First-principles data

According to DFT (PBEsol), Ti5Ru (P4/mmm) has an elastic stiffness constant C33 of 166.7 GPa, an elastic stiffness constant C44 of 73.77 GPa, a Voigt-Reuss-Hill Poisson ratio ν_VRH of 0.308, an isotropic aggregate VP of 6.070 km/s, a polycrystalline transverse sound velocity of 3.196 km/s and a Debye characteristic temperature from elastic data of 424.0 K.
At the DFT (PBEsol) level, Sc2In2O (No. 166) shows an elastic stiffness constant C33 of 191.0 GPa, an elastic stiffness constant C44 of 27.10 GPa, a polarization-averaged intraband plasma energy of 4.936 eV, a Drude ħω_p (ab-plane component) of 5.651 eV, a bare c-axis plasma frequency ωp,c of 3.037 eV and an orientation-averaged ρλ product of 13.86 10⁻¹⁶ Ω m².
At the HSE06 hybrid DFT level, TiV3C2P2 (No. 156) shows an elastic stiffness constant C33 of 450.5 GPa, an elastic stiffness constant C44 of 234.3 GPa, a Voigt-Reuss-Hill Poisson ratio ν_VRH of 0.216, an isotropic aggregate VP of 9.365 km/s, a polycrystalline transverse sound velocity of 5.633 km/s and a Debye characteristic temperature from elastic data of 832.0 K.
According to r2SCAN meta-GGA, La5In (No. 123) has an elastic stiffness constant C33 of 29.68 GPa, an elastic stiffness constant C44 of 23.94 GPa, a Voigt-Reuss-Hill Poisson ratio ν_VRH of 0.296, an isotropic aggregate VP of 2.592 km/s, a polycrystalline transverse sound velocity of 1.395 km/s and a Debye characteristic temperature from elastic data of 141.4 K.